NaMgP [#186]
functional: GW (G₀W₀@LDA)
theoretical E_gap: 1.64 eV

Al2PAs [#160], at 1.5 GPa
functional: GW (G₀W₀@PBE)
theoretical E_gap: 2.02 eV

Sn2SSe2Te [#156], +2% biaxial strain in the (0001) plane, other dimensions held
functional: PBE+D3(BJ)
theoretical E_gap: 0.00 eV

SnGeO4 [#164], -2% biaxial strain in the (0001) plane
functional: HSE06
theoretical E_gap: 3.52 eV

LaVO2S [#123]
functional: PBEsol
theoretical E_gap: 0.00 eV

O1-NiO2 [#164], +0.5% biaxial strain in the (0001) plane
functional: PBE0
theoretical E_gap: 2.90 eV

trigonal Se [P3221]
functional: HSE06
theoretical E_gap: 1.08 eV
observed: band gap = 1.87 eV (trigonal)

α-AlPO4, at 10 GPa
functional: PBE
theoretical E_gap: 6.09 eV
observed: AlPO4 (phase not stated) at ambient pressure: optical gap = 8.1 eV

Na3NbO8 [#121]
functional: HSE06@PBE
theoretical E_gap: 5.12 eV

SrCoSeO2 [#123], on the lattice of SrCoSO2
functional: PBEsol
theoretical E_gap: 0.00 eV

In4Ga4S3Se5 [P3m1]
functional: PBE+D3(BJ)
theoretical E_gap: 0.61 eV

Sr2TiSnO6 [#87], +1.5% uniaxial strain along [001]
functional: WC
theoretical E_gap: 3.02 eV